Simulation summary

Task: estimate the GGA-PBEsol result for Cl impurity at the (21-31) twin boundary of hcp Ru (area per solute atom of 0.93 nm²) (remark: the same calculation in r2SCAN missed its lab check).
Answer: segregation energy at the preferred site with respect to the substitutional position in bulk Ru (negative = exothermic) -2.29 eV